According to HSE, the (10-10) facet of Sc3RuRh2Ga3 [P-62m] (18.9 Å slab) (remark: doubtful: it includes the strain energy of another functional's geometry) has a surface energy per unit area of 1.7 J/m².
At the r²SCAN level, the (010) facet of Ir2Al8Ge [C2/m] (7.1 Å slab) shows a surface energy per unit area of 1.3 J/m².
According to GGA-PBEsol, the (11-20) surface of ZnTe [P6422] (11.4 Å film) has a surface energy per unit area of 0.4 J/m². In the lab, ZnTe (F-43m) shows a surface energy of 0.56 J/m² ((110) face, fracture energy, fracture experiments).
At the HSE level, the (11-20) facet of Ca2LaZn2Ga2 [R-3m] (6.6 Å slab) (remark: doubtful: it includes the strain energy of another functional's geometry) shows a surface energy per unit area of 1.0 J/m².
According to r²SCAN, the (010) facet of Ni5As2 [Ibam] (11.2 Å slab) has a surface energy per unit area of 1.6 J/m².
According to r²SCAN, the (100) facet of Mn2CrCGe [I4/mcm] (5.2 Å slab) (remark: doubtful: it includes the strain energy of another functional's geometry) has a surface energy per unit area of 1.6 J/m².
At the r²SCAN level, the (110) surface of BaPdCuGa2 [P4/nmm] (4.4 Å film) shows a surface energy per unit area of 0.8 J/m².
According to r2SCAN-L, the (10-10) facet of Sc3RhAl3Sn2 [P-62m] (18.0 Å slab) (remark: doubtful: it includes the strain energy of another functional's geometry) has a surface energy per unit area of 1.0 J/m².
According to DFT-LDA, the (110) surface of Pb6S5 [C2/m] (17.6 Å film) (remark: doubtful: it includes the strain energy of another functional's geometry) has a surface energy per unit area of 0.4 J/m².
At the DFT-LDA level, the (100) facet of Sc2Cu2Sn [P4/mbm] (7.1 Å slab) (remark: doubtful: it includes the strain energy of another functional's geometry) shows a surface energy per unit area of 1.6 J/m².
According to GGA-PBEsol, the (100) facet of Au3InSb2 [I4/mmm] (7.9 Å slab) has a surface energy per unit area of 0.8 J/m².
At the MACE-MPA-0 (machine-learned potential) level, the (100) facet of CaFeCoC2 [I-4m2] (10.2 Å slab) shows a surface energy per unit area of 1.9 J/m².
At the HSE level, the (100) facet of Zr2InAl [I-4m2] (4.1 Å slab) (remark: doubtful: it includes the strain energy of another functional's geometry) shows a surface energy per unit area of 1.6 J/m².
According to GGA-PBEsol, the (100) surface of BaZn2AsSb [P4/nmm] (7.3 Å film) has a surface energy per unit area of 0.5 J/m².
At the r²SCAN level, the (010) facet of LiLa2ReO6 [P21/c] (8.5 Å slab) shows a surface energy per unit area of 1.2 J/m².
At the HSE level, the (100) facet of NiBi [Cmcm] (7.4 Å slab) (remark: doubtful: it includes the strain energy of another functional's geometry) shows a surface energy per unit area of 0.8 J/m².
At the HSE level, the (100) facet of Cd2Zn3S3Se2 [Imm2] (6.0 Å slab) shows a surface energy per unit area of 0.4 J/m².
At the GGA-PBEsol level, the (100) facet of Cs2AsF5 [I4mm] (16.5 Å slab) shows a surface energy per unit area of 0.2 J/m².
According to PET-OMAD-S (machine-learned potential), the (100) facet of Ag5Se2S [Imm2] (4.4 Å slab) (remark: doubtful: the cells may differ in a second way, such as a distortion that only some of them made, so their differences needn't come from the stated change) has a surface energy per unit area of 0.2 J/m².
According to r2SCAN+SOC, the (110) facet of TiMo3 [Fm-3m] (6.6 Å slab) has a surface energy per unit area of 2.8 J/m².
At the BEEF-vdW level, the (001) facet of CaMgTaN3 [P21/m] (7.7 Å slab) (remark: doubtful: it includes the strain energy of another functional's geometry) shows a surface energy per unit area of 1.7 J/m².
At the vdW-DF3-opt1 level, the (100) facet of BaCaSb [P4/nmm] (4.9 Å slab) shows a surface energy per unit area of 0.5 J/m².
According to r²SCAN, the (100) surface of LaYO2Te [I4mm] (8.0 Å film) has a surface energy per unit area of 0.9 J/m².
At the HISS+SOC level, the (010) facet of Li2Ba2ZrS5 [C2/m] (8.0 Å slab) (remark: doubtful: it includes the strain energy of another functional's geometry) shows a surface energy per unit area of 0.6 J/m².
At the GGA-PBEsol level, the (010) facet of La3Co2Ge4 [C2/m] (8.3 Å slab) shows a surface energy per unit area of 1.4 J/m².
According to r²SCAN, the (101) facet of CaNi4Sn2 [I4/mcm] (13.6 Å slab) has a surface energy per unit area of 1.4 J/m².
At the HSE level, the (11-20) facet of KGdS2 [R-3m] (8.1 Å slab) (remark: doubtful: it includes the strain energy of another functional's geometry) shows a surface energy per unit area of 0.7 J/m².
At the HSE12s level, the (11-20) facet of CoCuSn2 [P-6m2] (4.0 Å slab) (remark: doubtful: it includes the strain energy of another functional's geometry) shows a surface energy per unit area of 1.1 J/m².
At the r²SCAN level, the (10-10) surface of Ca2LaGa6 [P6/mmm] (19.1 Å film) shows a surface energy per unit area of 1.3 J/m².
According to MACE-MPA-0 (machine-learned potential), the (0001) facet of Ru2Co [P-3m1] (6.3 Å slab) has a surface energy per unit area of 2.5 J/m².
According to r²SCAN, the (001) facet of CaBi2O4 [C2/m] (12.2 Å slab) has a surface energy per unit area of 0.3 J/m².
According to HSE, the (100) facet of AuCu2Zn [I-4m2] (7.5 Å slab) (remark: doubtful: it includes the strain energy of another functional's geometry) has a surface energy per unit area of 1.2 J/m².